Calculated properties

## Sn3TlY12 [#123]
r2SCAN results
near-Fermi-level density of states (DOS, window half-width ≈ 0.4 eV): 1.312 states/eV per atom

## W3NbS4Se4 [#44], uniaxial [001] strain of +3%, laterally clamped
rVV10 results
near-Fermi-level density of states (DOS, window half-width ≈ 0.4 eV): 0.333 states/eV per atom
total energy per atom referenced to zero strain: 10.01 meV atom⁻¹
tension-positive uniaxial stress: 5.000 GPa

## Rh4Y3CeP4 [#5], (001) plane strained biaxially by +1%
r2SCAN+rVV10 results
remark: doubtful: the average over energy may be far from the value at the Fermi level itself, and can even change the other way
near-Fermi-level density of states (DOS, window half-width ≈ 0.4 eV): 0.848 states/eV per atom

## TiHf3S4Se4 [#164]
LDA results
near-Fermi-level density of states (DOS, window half-width ≈ 0.4 eV): 0.198 states/eV per atom